Simulation summary

Crystal  Space group  Case  Method  Length of lattice vector a [Å]  Lattice parameter c [Å]  Crystallographic density Dx [g/cm^3]  Mean nearest-neighbor separation [Å]  Smallest first-neighbour distance of platinum [Å]  Longest Pt–X distance (X = first-shell neighbor) [Å]
tetragonal CoPtSi₄  P4/mmm, no. 123  external pressure of 12 GPa  r²SCAN  3.728  5.729  7.640  2.296  2.440  2.440